Calculated properties

## ZnErCsTe3 (Cmcm)
first-order quasi-harmonic phonons in HSE06 (with r2SCAN's k-mesh correction) results
fraction of the positive contribution to thermal expansion canceled by modes with negative Grüneisen parameters at 300 K (HSE06): 0.00 %
HSE06 a-axis CTE at 300 K: 15.9 10⁻⁶/K
b-axis CTE (HSE06, 300 K): 40.0 10⁻⁶/K
thermal expansion coefficient along the c axis at 300 K (HSE06): 15.7 10⁻⁶/K
lowest principal CTE at 300 K (HSE06): 15.7 10⁻⁶/K
highest linear CTE in any direction at 300 K from HSE06: 40.0 10⁻⁶/K